First-principles data

1. InGaZnO4 in a low-density amorphous state at 5.24 g/cm³, O atom (neighbours Ga at 1.82 Å (which has 4 O), Zn at 1.94 Å (3 O), Zn at 1.96 Å (4 O); 2.62 Å from the defect) at interstitial H (charge -1; as H on metal; nearest metals Zn at 1.7 Å, Zn at 1.8 Å, Zn at 2.9 Å, In at 3.0 Å and Ga at 3.6 Å): HSE06 on r2SCAN geometries (remark: such values missed their lab check; a learned potential made the glass; usually not the lowest form at this charge; includes a lasting rearrangement of the glass; the sign means little, as η is near 1) electric quadrupole coupling constant C_Q of the O-17 nucleus 3.88 MHz, η (EFG) 0.97
2. amorphous In-Ga-Zn oxide (In:Ga:Zn = 1:1:2), O atom (neighbours Ga at 1.87 Å (which has 4 O), Zn at 1.99 Å (4 O), In at 2.09 Å (4 O), Zn at 2.28 Å (5 O); 3.78 Å from the defect) at an O vacancy holding one H (charge 0; as H on metal; the missing O was bonded to 2 In and 2 Zn; nearest metals In at 1.9 Å, Zn at 2.0 Å, Zn at 2.2 Å, In at 2.7 Å and Zn at 3.5 Å): DFT (r2SCAN) (remark: not checked against measurements; a learned potential made the glass; this form is never the stable one in HSE06) ¹⁷O isotropic hfcc -38.8 MHz, smallest-magnitude principal value of the ¹⁷O hyperfine tensor -29.2 MHz, intermediate-magnitude principal value of the ¹⁷O hyperfine tensor -29.5 MHz, ¹⁷O hyperfine tensor eigenvalue of greatest magnitude -57.7 MHz
3. the reactant complex of the gas-phase reaction MoO2Br2 + cyclo[NHSiH2NHSiH2] → MoO2(NHSiH2NHSiH2Br)Br, singlet; second reactant: a molecular model of a silazane ring of two Si; surface modeled: silicon nitride: ωB97X-D3(BJ) r(Mo–Br) of the scissile bond 2.52 angstrom, Mayer bond order (MBO) of the Mo–Br bond cleaved during the reaction 0.89, r(Si–N) of the scissile bond 1.80 angstrom, Mayer bond order (MBO) of the Si–N bond cleaved during the reaction 0.84, Mo–N distance (bond formed in the reaction) 2.23 angstrom, Mayer bond index of the Mo-N bond that the reaction creates 0.46
4. surface reaction Al(CH3CH(CH2)CH3)I(ads) → AlI(ads) + CH3CH(CH2)CH3(ads) on aluminum-terminated Al3Ta(110): harmonic transition-state theory on RPBE//rev-vdW-DF2 log10 k_fwd (s⁻¹) at 200 °C 4.4, log10 k_fwd (s⁻¹) at 300 °C 5.8, log10 k_fwd (s⁻¹) at 400 °C 6.8
5. the reaction Ru(chd)(CO)3* → Ru(CO)3* + chd* on Ru(0001) precovered with 7.5 H per nm², 1.59 nm² cell, chd: 1,3-cyclohexadiene: r2SCAN+rVV10//rev-vdW-DF2 (remark: the same calculation in rev-vdW-DF2 missed its lab check on clean surfaces' barriers; DFT didn't follow the whole path) barrier height from the adsorbed reactant to the transition state 1.88 eV, transition-state energy referenced to the vapor-phase reactant -2.27 eV
6. CHCCCHCHC adsorbed on Rh(211): rev-vdW-DF2 net QTAIM charge on the adsorbate -0.82 e, change in work function due to adsorption of one adsorbate per 1.07 nm² -0.57 eV, highest harmonic wavenumber of the adsorbate 3077 1/cm
7. the gas-phase reaction Sc(tBu)3 → ScH(tBu)2 + Me2C=CH2: r2SCAN-D4//PBE0-D3(BJ) (remark: not checked against measurements) enthalpy change of the reaction at 298 K 103.2 kJ mol⁻¹
8. single K atom on free-standing monolayer 1H-WSe2 with a V_WSe6 vacancy complex (one W and its six Se neighbours missing): rev-vdW-DF2 on r2SCAN+rVV10 geometries (remark: the same calculation in r2SCAN+rVV10 missed its lab check; the empty opening is metastable) binding energy at the global-minimum site with respect to the free atom, positive if bound 3.25 eV, saddle-point energy for passing through, measured from the free-atom limit -2.50 eV, energy of the lowest-energy site referenced to the adatom on the pristine sheet -2.35 eV, energy at the top of the pass-through path measured from the adatom state on the pristine monolayer -1.60 eV
9. C2H6 on the bare nickel (111) surface, molecular adsorption, coverage 1.20 nm⁻²: r2SCAN+rVV10 net atoms-in-molecules (Bader) charge on the adsorbate -0.02 e, adsorbate-induced work function change -0.40 eV, adsorbate magnetic moment, Hirshfeld spin analysis, magnitude 0.01 μ_B
10. tetragonal (P42/nmc) HfO2 with N on 9.38% of the anion sites and compensating vacancies on 4.69% of the O sites, stress-free, Hf32O55N6 cell: hybrid DFT (HSE06) (remark: not checked against measurements; the tetragonal cell is distorted, and is tetragonal only on average) theoretical band gap (counting any defect levels) 4.81 eV
11. the gas-phase ligand exchange Ir(EtCp)(chd) + AlCl3 → Ir(chd)Cl + Al(EtCp)Cl2, chd: 1,3-cyclohexadiene: ωB97M-V//ωB97X-D3(BJ) (remark: not checked against measurements) H(TS) − ΣH(isolated starting reactants) at 298 K for step 1 of 2 on the singlet path 7.1 kJ mol⁻¹
12. gas-phase dissociative electron attachment e⁻ + HNEtMe → NHEt + CH3⁻, parent molecule: ethylmethylamine: B2GP-PLYP-D3(BJ)//ωB97X-D3(BJ) (remark: not checked against measurements) reaction threshold energy from thermochemistry at 0 K 3.38 eV
13. reaction 2 Co(acac)2(g) + 1/2 Si2Cl6(g) + 31/2 H2(g) → Co2Si(s) + 10 C2H4(g) + 3 HCl(g) + 8 H2O(g), acac: acetylacetonate: optB88-vdW//rev-vdW-DF2 (remark: this method missed its lab check, putting depositions too far uphill) reaction energy (electronic) 2.39 eV, ΔG_rxn (200 °C, each gas at 1 bar) -0.12 eV, ΔG_rxn (300 °C, each gas at 1 bar) -0.99 eV, ΔG_rxn (400 °C, each gas at 1 bar) -1.79 eV
14. polar orthorhombic (Pca21) HfO2 with La on 6.25% of the cation sites, Y on 6.25% of the cation sites and compensating vacancies on 3.12% of the O sites, stress-free, one quasi-random Hf28La2Y2O62 cell, uniform polarization reversal through the tetragonal structure: DFT-PBEsol (remark: not checked against measurements; includes an atom's hop to another site; the tetragonal structure is distorted) energy barrier for polarization reversal 23.8 meV per formula unit, total energy change on polarization reversal with the dopant configuration frozen 2.1 meV per formula unit, half of the polarisation reversal 2P_s along the c-axis 37.4 μC/cm2
15. amorphous SiO2 with one OH group to six Si (modelled as Si36O75H6), one HCl molecule, at one cell's lowest site, centred 2.49 Å from the nearest atom of the undisturbed glass, closest contact H to O 1.69 Å: PBE0-D3(BJ) on r2SCAN+rVV10 geometries (remark: not checked against measurements; the glass is a bond-switching model) E(host + dissolved gas) − E(host) − E(free gas) -0.47 eV
16. reaction between surface-bound ZnF and H that leaves Zn and HF adsorbed on the (110) plane of molybdenum: optB88-vdW//rev-vdW-DF2 (remark: this method puts whole depositions too far uphill) energy change of the surface reaction, each species adsorbed on its own 1.42 eV
17. W(110) (clean surface), reaction HfCl4 → HfCl3* + Cl* at a full inhibitor layer of 1,3-dimethylimidazol-2-ylidene (bound by IMe → C5H7N2* + ½ H2; 3.4 per nm²), A = 1.48 nm², P = 10 Pa: transition-state theory on r2SCAN+rVV10 (remark: not checked against measurements; from a constrained structure, not a true saddle; the inhibitors move aside, over an unknown barrier; the product can fall back, so it assumes a further step that takes 1 s; the top may be a constrained point on the way into the layer; with estimated vibrations) log10 of the net rate per site in s⁻¹ at 150 °C, ignoring competing reactions -7.8, log10 of the net rate per site in s⁻¹ at 250 °C, ignoring competing reactions -9.0, log10 of the net rate per site in s⁻¹ at 350 °C, ignoring competing reactions -9.8
18. Co(0001) (clean surface), reaction [C2H5O]* + HfCl4 → Cl* + [C2H5O]HfCl3 at a full inhibitor layer of ethanol (bound by EtOH → C2H5O* + ½ H2; 5.4 per nm²), less one molecule per cell,, A = 1.47 nm², P = 10 Pa: transition-state theory on optB88-vdW//r2SCAN+rVV10 (remark: not checked against measurements; other bonds change too; the reference layer relaxed to a lower form; with estimated vibrations) activation energy from the local Arrhenius slope for gaseous product desorption at 250 °C 0.84 eV, log10 k_des (k_des in s⁻¹) for the gaseous product at 250 °C 10.1
19. neutral Rb atom interacting with a neutral Pd atom in vacuum, lowest electronic state found, unrestricted calculation: scalar-relativistic r2SCAN net number of unpaired electrons at 2.4 Å 1
20. zinc-blende ZnS (space group F-43m), vacancy of S next to interstitial H, in its lowest form at each charge: DD-r2SCAN (remark: not checked against measurements) Ω_rel for q = +1 with E_F at the valence-band maximum 1.9 Å³, relaxation volume of the defect with charge +1, electron chemical potential at the CBM 11.8 Å³, lowest (most negative or least positive) strain derivative of the formation energy among defect orientations, (001) biaxial tension, charge state +1, Fermi level at the valence band maximum -25 meV/%, maximum dE_f/dε over defect orientations for biaxial tensile strain in the (001) plane, q = +1, E_F at the VBM 28 meV/%, dE_f/dε for uniaxial stress ∥ [110] (ε > 0 in tension, q = +1, E_F = E_VBM, min. over orientations) -18 meV/%, maximum strain derivative of the defect formation energy over orientations, uniaxial tension along [110], charge state +1, Fermi level at the VBM 46 meV/%
21. one S atom on free-standing pristine hexagonal bilayer SiO2, where it lands: HSE06-D3(BJ) on r2SCAN+rVV10 geometries magnetic moment from the integrated net spin density 2 μ_B, theoretical E_g at Γ (84-atom periodic sheet) 2.30 eV
22. amorphous In-Zn oxide (In:Zn = 5:1), In atom (bonded to 5 O and 1 H; to 5 O without the defect; 2.00 Å from the defect) at an O vacancy holding one H (charge +1; as H on metal; the missing O was bonded to 4 In; nearest metals In at 2.2 Å, In at 2.3 Å, In at 2.5 Å, In at 2.7 Å and Zn at 2.9 Å): HSE06 on r2SCAN geometries (remark: such values missed their lab check, which had only other elements; a learned potential made the glass) ¹¹⁵In NQCC (C_Q) -64 MHz
23. amorphous Al2O3 with 7.2 F per nm², C atom (bonded to 3 H and In; one of 2 alike) of intact adsorbed InMe3, coverage 0.90 per nm²: r2SCAN ΔSCF on r2SCAN+rVV10 geometries (remark: not checked against measurements; one small patch, and a learned potential made the glass; the surface is metastable, as it has a lower form; at best metastable, as a reacted form is lower; a bond of the surface opens) C 1s binding energy shift with respect to C bound to 3 H and one In in gaseous trimethylindium 1.31 eV, initial-state part of the C 1s shift (relative to C bonded to 3 H and In in gaseous InMe3) 1.96 eV, final-state (screening) part of the C 1s shift (relative to C bonded to 3 H and In in gaseous InMe3) -0.65 eV
24. HfO2 (polar orthorhombic, No. 29) doped with Nb on 3.12% of cation sites and N on 1.56% of anion sites, fully relaxed, one Hf31NbO63N special quasirandom structure (SQS), single-domain, x_1 along the long axis and x_3 along P, with P referenced to fluorite: hybrid DFT (HSE06) (remark: not checked against measurements) piezoelectric coefficient e33 -1.31 C/m2, piezoelectric coefficient e31 -2.08 C/m2, piezoelectric coefficient e32 -1.54 C/m2, piezoelectric coefficient e15 -0.36 C/m2, piezoelectric coefficient e24 0.59 C/m2
25. amorphous SiO2 surface with Si-CH3 species at an areal density of 4.1 nm⁻², O atom (in C5H2F6O2; bonded to H and C; donating an H bond to O) of reacted hexafluoroacetylacetone (enol) (turned into C6H5F6O2 (with CH3 from the slab, on Si)), surface coverage 0.69 nm⁻²: r2SCAN+rVV10 (remark: one small patch, and a learned potential made the glass; other products may be lower) r(O-H) 0.97 angstrom, r(O-C) 1.34 angstrom, r(H···O) as hydrogen-bond donor 1.99 angstrom, Δz above the uppermost heavy atom of the adsorbate-free surface -2.2 angstrom
26. PSG with a 1:8 P:Si atomic ratio (modeled as Si32P4O74), reaction P-O + HF → P-F + H-O of one molecule with one P-O bond, attack on P with 4 O ligands, at one bond of length 1.58 Å selected for a low TS, leaving O attached to 1 P and 1 Si at 137° relative to the bond: r2SCAN+rVV10 (remark: this method missed its lab check on reaction energies; the glass is a bond-switching model) reaction energy relative to the gas-phase molecule and the pristine glass (negative = exothermic) -0.70 eV
27. cation-codoped polar orthorhombic Hf0.5Zr0.5O2 containing La (12.5% of cation sites) and W (6.25% of cation sites), 0 GPa, Hf13Zr13La4W2O64 quasirandom supercell, single configuration: DFT-PBEsol (remark: not checked against measurements) B_VRH 177 GPa, G_H 79 GPa
28. gadolinium and tantalum co-doped tetragonal-phase HfO2 (P42/nmc), at 3.12% and 3.12% of cation sites, respectively, 0 GPa, Hf30GdTaO64 quasirandom supercell, single configuration: DFT-PBEsol (remark: the same calculation in r2SCAN+rVV10 missed its lab check; the tetragonal cell is distorted, and is tetragonal only on average; the cell is held, and may deform if free; linear only in small fields; the atoms moved further after the cell was relaxed, which leaves some stress) average clamped static dielectric constant 61.5, minimum principal static dielectric constant (clamped, constant strain) 19.7, intermediate principal clamped static permittivity ε^S 70.9, largest principal static relative permittivity ε^S 94.1
29. sinoite (Si2N2O), hydrogen interstitial next to an aluminum substitutional on silicon (H_{i}–Al_{Si}), charge +1, spin 1/2, about C1 symmetry, nucleus: N with 3 Si at 1.72 to 1.76 Å, 2.76 Å from the atom with the most spin: hybrid DFT (HSE06) principal component of A(¹⁴N) with the smallest absolute value 1.83 MHz, nitrogen-14 hyperfine interaction tensor eigenvalue with the middle absolute value 1.93 MHz, ¹⁴N hyperfine A-tensor eigenvalue with the largest absolute value 10.6 MHz, core-polarization contribution to the ¹⁴N isotropic hyperfine coupling constant -2.74 MHz
30. wurtzite GaN, indium substitutional on gallium (InGa), charge state q = 0: hybrid DFT (HSE06) on-site force constant of In along the softest direction 18.9 eV/Å², In self-force constant in the principal direction of intermediate stiffness 20.0 eV/Å², In self-force constant along the stiffest principal axis 20.0 eV/Å²
31. clean strained Si(001)-(2×1), ε_∥ = −3.0%, reaction SiHCl3(g) → SiHCl2* + Cl* (dissociative adsorption; the two halves go to the two atoms of one dimer) at whichever two nearby dimer atoms give the lowest path (bare Si and bare Si), A = 2.22 nm² per surface cell: transition-state theory on r2SCAN+rVV10 (remark: this method missed its lab check on barriers) log10 of the reaction rate per free site in s⁻¹ from the gas at 1 Torr and 400 °C 2.1, log10 of the reaction rate per free site in s⁻¹ from the gas at 1 Torr and 600 °C 2.0, log10 of the reaction rate per free site in s⁻¹ from the gas at 1 Torr and 800 °C 1.9, log10 of the reaction rate per free site in s⁻¹ from the gas at 1 Torr and 1000 °C 1.9, log10 of the surface reaction rate constant in s⁻¹, starting from the adsorbed state, at 400 °C 10.4, log10 of the surface reaction rate constant in s⁻¹, starting from the adsorbed state, at 600 °C 10.7
32. Si vacancy with added 2 H near the interface of SiO2 on Si(001) (model 3), 3.4 Å deep in Si, measured from interface 1: hybrid DFT (HSE06) (remark: one site in one model; includes a wider rearrangement of the stack; this method missed its lab check) E_t − E_v (+2/0), Si 0.01 eV